First-principles data

crystal  theory  remark  shortest adatom–Ag bond length at the saddle point of the hop with the lowest activation energy [angstrom]  height h at the TS of the most favorable hop, above the top atom of the clean surface [angstrom]  net Bader charge at the saddle point of the lowest-energy hopping path [e]  magnitude of the Hirshfeld atomic spin population N↑ − N↓ of the adatom at the easiest hop's saddle point [μB]
individual P atom on the (111) surface of Ag  r2SCAN+rVV10  -  2.37  1.66  -0.30  0.00
a single Ag adatom on two layers of pseudomorphic Ag on Pt(111)  GGA-PBEsol  the added element's arrangement is assumed  2.64  2.12  0.05  0.00